Calculated properties

Y2RhIrAl4 (Amm2) | r2SCAN meta-GGA | shear modulus μ: 45.8 GPa | elastic modulus: 119 GPa | lateral contraction ratio ν: 0.30 | crystal density: 6.36 g/cc | B: 94.3 GPa | universal anisotropy index (5G_V/GR + KV/KR − 6): 0.94
PtRh2Zr (P4/mmm, No. 123) | r2SCAN meta-GGA | shear modulus μ: 129 GPa | elastic modulus: 327 GPa | lateral contraction ratio ν: 0.27 | crystal density: 13.2 g/cc | B: 237 GPa | universal anisotropy index (5G_V/GR + KV/KR − 6): 0.26
NiRh2Ga3 (P4/mmm) | r2SCAN meta-GGA | shear modulus μ: 59.1 GPa | elastic modulus: 161 GPa | lateral contraction ratio ν: 0.36 | crystal density: 10.1 g/cc | B: 198 GPa | universal anisotropy index (5G_V/GR + KV/KR − 6): 1.2
Ag5Ge (Cmmm, No. 65) | r2SCAN meta-GGA | shear modulus μ: 22.2 GPa | elastic modulus: 61.9 GPa | lateral contraction ratio ν: 0.40 | crystal density: 9.78 g/cc | B: 98.5 GPa | universal anisotropy index (5G_V/GR + KV/KR − 6): 2.7
Al3Na4Si3O12Cl (P-43n, No. 218) | r2SCAN meta-GGA | shear modulus μ: 30.6 GPa | elastic modulus: 78.3 GPa | lateral contraction ratio ν: 0.28 | crystal density: 2.31 g/cc | B: 59.1 GPa | universal anisotropy index (5G_V/GR + KV/KR − 6): 0.16 [measured: density 2.2 g/cm³ (sodalite, natural mineral, specific gravity), bulk modulus 52 GPa (sodalite)]
Ga2FeSe2S2 (C2, No. 5) | r2SCAN meta-GGA | shear modulus μ: 25.8 GPa | elastic modulus: 64.9 GPa | lateral contraction ratio ν: 0.26 | crystal density: 4.34 g/cc | B: 44.7 GPa | universal anisotropy index (5G_V/GR + KV/KR − 6): 1.0
CaLa3Fe4O12 (Pm) | r²SCAN+U | shear modulus μ: 80.4 GPa | elastic modulus: 209 GPa | lateral contraction ratio ν: 0.30 | crystal density: 6.10 g/cc | B: 172 GPa | universal anisotropy index (5G_V/GR + KV/KR − 6): 0.14
ThNI (P4/nmm, No. 129) | r²SCAN+rVV10 | shear modulus μ: 29.1 GPa | elastic modulus: 69.9 GPa | lateral contraction ratio ν: 0.20 | crystal density: 7.92 g/cc | B: 26.3 GPa | universal anisotropy index (5G_V/GR + KV/KR − 6): 4.3
RhNi4Ta (F-43m, No. 216) | r2SCAN meta-GGA | shear modulus μ: 129 GPa | elastic modulus: 331 GPa | lateral contraction ratio ν: 0.28 | crystal density: 12 g/cc | B: 254 GPa | universal anisotropy index (5G_V/GR + KV/KR − 6): 0.01
Sr2Ag6Sn (P-3m1) | r2SCAN meta-GGA | shear modulus μ: 8.7 GPa | elastic modulus: 24.9 GPa | lateral contraction ratio ν: 0.43 | crystal density: 7.52 g/cc | B: 56.2 GPa | universal anisotropy index (5G_V/GR + KV/KR − 6): 5.1
Pt2Bi3 (R-3c) | r²SCAN+rVV10 | shear modulus μ: 19.8 GPa | elastic modulus: 55.3 GPa | lateral contraction ratio ν: 0.40 | crystal density: 13.2 g/cc | B: 86.4 GPa | universal anisotropy index (5G_V/GR + KV/KR − 6): 0.43
Cr2FeBaO8 (C2/m, No. 12) | r²SCAN+U | shear modulus μ: 24.4 GPa | elastic modulus: 62.1 GPa | lateral contraction ratio ν: 0.27 | crystal density: 3.87 g/cc | B: 36.5 GPa | universal anisotropy index (5G_V/GR + KV/KR − 6): 1.4
ZnAg2Ba5 (I4/mcm, No. 140) | r2SCAN meta-GGA | shear modulus μ: 6.2 GPa | elastic modulus: 16.7 GPa | lateral contraction ratio ν: 0.34 | crystal density: 4.83 g/cc | B: 17.2 GPa | universal anisotropy index (5G_V/GR + KV/KR − 6): 0.10
Bi2GaAu3 (Imm2, No. 44) | r2SCAN meta-GGA | shear modulus μ: 15.1 GPa | elastic modulus: 42.7 GPa | lateral contraction ratio ν: 0.41 | crystal density: 13.4 g/cc | B: 81.6 GPa | universal anisotropy index (5G_V/GR + KV/KR − 6): 1.8
Au3PtSr4 (Pmm2, No. 25) | r2SCAN meta-GGA | shear modulus μ: 21.2 GPa | elastic modulus: 55.2 GPa | lateral contraction ratio ν: 0.30 | crystal density: 8.23 g/cc | B: 46.1 GPa | universal anisotropy index (5G_V/GR + KV/KR − 6): 0.21
CuNi2CoN (P4/mmm, No. 123) | r2SCAN meta-GGA | shear modulus μ: 79.8 GPa | elastic modulus: 213 GPa | lateral contraction ratio ν: 0.33 | crystal density: 8.23 g/cc | B: 214 GPa | universal anisotropy index (5G_V/GR + KV/KR − 6): 1.3